| Formula | Space group | Method | Vacuum work function [eV] |
|---|---|---|---|
| tetragonal Cs4LiO4Si(110) | I-4 | GGA-PBE | 1.72 |